orthorhombic Y4Ir3Ge (Pmm2) by DFT (r2SCAN) => bulk modulus 105 GPa
Sr2MnRuO6 (I4/m) by DFT (r2SCAN) => bulk modulus 159 GPa
tetragonal Ag2ZnGeTe4 (I-4), temperature: 300, mass of: Ge, mass: 118.7 by Boltzmann equation in the hybrid HSE06, with Ge's mass set to 118.7 => mean lattice thermal conductivity at 300 K by the Boltzmann equation in HSE06, with one element's mass changed 1.63 W/(m K), lattice thermal conductivity in its best direction at 300 K by the Boltzmann equation in HSE06, with one element's mass changed 1.63 W/(m K), lattice thermal conductivity in its worst direction at 300 K by the Boltzmann equation in HSE06, with one element's mass changed 1.62 W/(m K), ratio of the best direction's lattice thermal conductivity to the worst's at 300 K by the Boltzmann equation in HSE06, with one element's mass changed 1.01, mean lattice thermal conductivity with one isotope of each element at 300 K by the Boltzmann equation in HSE06, with one element's mass changed 1.64 W/(m K), mean width of the phonons, as a share of their frequency, at 300 K by the Boltzmann equation in HSE06, with one element's mass changed 3.44 %
orthorhombic LaI2Br (Cmc2_1) by HSE06+D3 => energy of formation -1.91 eV per atom